Computed values

DFT (r2SCAN) run on Li2AgSb (F-43m) finished: mean Bader charge (Li) = 0.87 e, mean Bader charge (Ag) = -0.50 e, mean Bader charge (Sb) = -1.25 e